Calculated properties

a-InGaZnO4 (cooling rate 3 K/ps), O atom (bonded to 2 In and 2 Zn; 2.80 Å from the defect) at an O vacancy holding one H (charge +1; as H on metal; the missing O was bonded to 2 In and 1 Zn; nearest metals Zn at 2.1 Å, In at 2.1 Å, In at 2.1 Å, Ga at 3.0 Å and Zn at 3.5 Å)
functional: r2SCAN meta-GGA
remark: not checked against measurements; a learned potential made the glass; without the cell's charged background, about 0.2 eV higher per unit of positive charge; with the core hole its sign may differ
O 1s BE shift (initial state only) vs. mean O BE of the defect-free film: 0.39 eV
initial-state ΔBE(O 1s) vs. the same atom without the defect: 0.04 eV